First-principles data

At the r2SCAN meta-GGA level, Sr3TaO6 (space group P21/c) shows a C11 of 175 GPa, a C12 of 86.5 GPa, a C13 of 72.5 GPa, a C22 of 177 GPa, a C23 of 64.6 GPa and a C33 of 159 GPa.
At the r²SCAN+rVV10 level, InSb₂Se₄Br (space group C2/m) shows a C46 of 12.6 GPa.
At the r²SCAN+rVV10 level, La₃SnSb (space group Cmmm) shows a C11 of 86.7 GPa, a C12 of 31.0 GPa, a C13 of 40.4 GPa, a C22 of 101 GPa, a C23 of 33.4 GPa and a C33 of 86.5 GPa.
At the r²SCAN+rVV10 level, CoTeSe2 (space group P21/m) shows a C11 of 84.0 GPa, a C12 of 22.0 GPa, a C13 of 16.2 GPa, a C22 of 127 GPa, a C23 of 8.8 GPa and a C33 of 35.3 GPa.
At the r²SCAN+rVV10 level, titanium azide trichloride (Ti(N₃)Cl₃) (space group P-1) shows a C11 of 51.8 GPa, a C12 of 6.6 GPa, a C13 of 10.0 GPa, a C22 of 17.4 GPa, a C23 of 6.2 GPa and a C33 of 20.9 GPa.
According to r2SCAN meta-GGA, VWIr₆ (space group P-6m2) has a C11 of 661 GPa, a C12 of 206 GPa, a C13 of 215 GPa, a C33 of 702 GPa and a C44 of 181 GPa.
According to r²SCAN+U, Sc₂V₄O₉ (space group P2/c) has a C11 of 341 GPa, a C12 of 162 GPa, a C13 of 146 GPa, a C22 of 328 GPa, a C23 of 140 GPa and a C33 of 306 GPa.
According to r2SCAN meta-GGA, Lu(SeO₃)Cl (space group Pnma) has a C11 of 42.7 GPa, a C12 of 13.9 GPa, a C13 of 40.4 GPa, a C22 of 177 GPa, a C23 of 28.6 GPa and a C33 of 127 GPa.
According to r2SCAN meta-GGA, Ni2Ga (space group C2/m) has a C11 of 292 GPa, a C12 of 172 GPa, a C13 of 114 GPa, a C22 of 283 GPa, a C23 of 133 GPa and a C33 of 319 GPa.
According to r²SCAN+rVV10, K₃FeS₃ (space group P2₁/c) has a C11 of 43.3 GPa, a C12 of 14.0 GPa, a C13 of 20.7 GPa, a C22 of 32.9 GPa, a C23 of 13.1 GPa and a C33 of 45.0 GPa.
According to r2SCAN meta-GGA, Zr3AlC (space group Pm-3m) has a C11 of 288 GPa, a C12 of 69.5 GPa and a C44 of 71.8 GPa.
At the r²SCAN+rVV10 level, BaSrCa₂Te₄ (space group P2/m) shows a C46 of 10.1 GPa.
At the r2SCAN meta-GGA level, SrBOF₃ (space group P2₁/c) shows a C46 of -5.1 GPa.
According to r2SCAN meta-GGA, LiBeAs (space group P4/nmm) has a C11 of 161 GPa, a C12 of 6.0 GPa, a C13 of 20.7 GPa, a C33 of 102 GPa, a C44 of 38.0 GPa and a C66 of 14.5 GPa.
At the r2SCAN meta-GGA level, La₄Mg₃Ni₂ (space group P2/m) shows a C11 of 51.6 GPa, a C12 of 35.8 GPa, a C13 of 30.4 GPa, a C22 of 53.2 GPa, a C23 of 29.4 GPa and a C33 of 44.2 GPa.
According to r2SCAN meta-GGA, Pd₂Pt₂Sn (space group C2/m) has a C46 of -2.4 GPa.